In2Ga4PAs5 [Pm], Ti_In center (next to 2 As and 2 P), on 1 of 4 sublattice sites by PBEsol (remark: doubtful: it includes the strain energy of another functional's geometry) => substitution energy 0.2 eV
WSSe [P-6m2], As_Se center, on 1 of 8 sublattice sites by MACE-MPA-0 (machine-learned potential) (remark: doubtful: it includes the strain energy of another functional's geometry) => substitution energy 1.1 eV
molybdenum aluminum silicide (Mo6AlSi) [Pm-3], As_Si center, on 1 of 4 sublattice sites by PBEsol (remark: doubtful: it includes the strain energy of another functional's geometry) => substitution energy 0.9 eV
hcp Ag, Zn_Ag center, on 1 of 36 sublattice sites by PET-OMAD-S (machine-learned potential) => substitution energy -0.2 eV